Computed values

LAK on r2SCAN geometries gives an O atom (bonded to 1 In and 2 Ga; 2.78 Å from the defect) at an O vacancy holding one H (charge -1; as H on metal; the missing O was bonded to 1 Ga and 2 Zn; nearest metals Ga at 1.8 Å, Zn at 2.0 Å, Zn at 2.7 Å, Ga at 3.0 Å and Ga at 3.3 Å) in InGaZnO₄ (amorphous, quench rate = 3 K/ps) (remark: such values missed their lab check; a learned potential made the glass; metals trap two of the electrons, and in HSE06 such forms are almost never as stable as charge +1; includes a lasting rearrangement of the glass) a ¹⁷O QCC (C_Q) of 4.31 MHz.